DFT results

* triclinic CaZnFe(AsO$_4$)$_2$(O$_2$) (P$\bar{1}$, triclinic), (010)-oriented surface, top layer Ca (out of CaFe), then O, from the bulk band edges: r²SCAN+U ionisation energy 5.78 eV
* monoclinic cesium neodymium tetraphosphate(100) slab (P2$_1$, monoclinic), top layer O, then O and P, from the bulk band edges: r2SCAN meta-GGA (remark: 4f levels left out) ionisation energy 8.47 eV
* BaSm2S4 (Pnma), (100) surface, ending in Ba over S, from the bulk band edges: HSE06 hybrid DFT (remark: 4f levels left out) ionisation energy 4.85 eV
* monoclinic KVO$_2$(SO$_4$)·3H$_2$O(100) slab (P2$_1$, monoclinic), top layer O, then H, 2 O and S, from the bulk band edges: r2SCAN meta-GGA ionisation energy 7.94 eV
* triclinic MnInF$_3$(010) slab (P$\bar{1}$, triclinic), top layer F, then In, from the bulk band edges: r²SCAN+U+rVV10 ionisation energy 4.56 eV
* trigonal Li$_2$CeP$_2$(10$\bar{1}$1) slab (P$\bar{3}$m1, trigonal), top layer Li, then P, from the bulk band edges: r2SCAN meta-GGA ionisation energy 4.46 eV
* SmMg2H7(101) slab (P41212, no. 92), a half-occupied layer of H termination above MgH2 (out of Mg2H3), Mg2H2 (out of Mg2H3) and Mg, from the bulk band edges: r2SCAN meta-GGA (remark: 4f levels left out) ionisation energy 4.88 eV
* Gd2Ti2O7 (C2/m), (111) surface, ending in O over GdO, from the bulk band edges: r2SCAN meta-GGA ionisation energy 6.42 eV
* triclinic K$_2$H$_7$P$_3$O$_9$(010) slab (P$\bar{1}$, triclinic), top layer H, then KH, from the bulk band edges: r2SCAN meta-GGA ionisation energy 6.66 eV
* monoclinic La$_4$N$_2$Se$_2$S(010) slab (C2/m, monoclinic), top layer La$_4$N$_2$Se$_2$S, then La$_4$N$_2$Se$_2$S, from the bulk band edges: HSE06 hybrid DFT ionisation energy 3.96 eV
* monoclinic LaCuS$_2$(001) slab (P2$_1$/c, monoclinic), top layer a half-occupied layer of S, then Cu, from the bulk band edges: HSE06 hybrid DFT ionisation energy 5.51 eV
* rhombohedral Cu$_3$NbSeS$_3$(10$\bar{1}$1) slab (R3m, rhombohedral), top layer a half-occupied layer of Cu, then Se, from the bulk band edges: HSE06 hybrid DFT ionisation energy 5.20 eV